Calculated properties

crystal, symmetry, functional, result
Sc3HfAl2C2, P3m1, SevenNet-l3i5 (machine-learned potential), formation energy per atom -0.56 eV atom⁻¹
KGeP, P3m1, DFT (PBEsol), C13 18.91 GPa; C33 58.54 GPa; C44 19.16 GPa; VRH Poisson's ratio 0.246; longitudinal acoustic velocity (polycrystalline average) 4.673 km s⁻¹; vt (polycrystal) 2.711 km s⁻¹